According to r2SCAN+rVV10, a surface Hf atom (bonded to 5 O and F, and to N of the adsorbate; 3.3 Å below the adsorbate-free surface's top heavy atom) beside intact adsorbed SiMe3(NMe2) on F-terminated amorphous HfO2 (6.7 F nm⁻²) (adsorbed at a surface density of 0.84 × 10¹⁴ per cm²) (remark: one small patch, and a learned potential made the glass; the surface is metastable, as it has a lower form) has a min. Hf-O bond distance of 2.01 angstrom, a max. Hf-O bond distance of 2.59 angstrom, a d_Hf-F of 2.11 angstrom and a surface–adsorbate Hf–N bond length of 2.53 angstrom.